First-principles data

crystal, symmetry, case, theory, remark, result
ordered Hf₀.₅ZrTi₀.₅CN, "C2/m, monoclinic", -, DFT (r2SCAN), -, volume 11.8 Å³/atom
Sc₄C₂SbP, "P-6m2, hexagonal", "substitutional As on the Sb site (As_Sb), substituted fraction x = 1/4", r2SCAN+SOC, doubtful: it includes the strain energy of another functional's geometry, energy of substitution -0.07 eV
InSr₂KBr₆, "R3, rhombohedral", "neutral vacancy on the Sr sublattice (V_Sr) (site 1 of 2), 30-atom supercell, referenced to the pure elements", AM05, doubtful: it includes the strain energy of another functional's geometry, ΔEf 4.41 eV
ordered Mg₀.₂₅Zn₀.₇₅CN₂, "R-3m, rhombohedral", -, DFT (LDA), -, volume 10.2 Å³/atom